Computed values

Within r2SCAN meta-GGA, N on O's site in amorphous InGaZnO4 (at an O site originally bonded to Ga at 1.83 Å, Ga at 1.85 Å, Zn at 1.96 Å) (remark: a learned potential made the glass; not checked against measurements, and a related check on crystals missed; a single hole may be bound too weakly; one site in one model) is found to have a correlation energy U of 1.07 eV.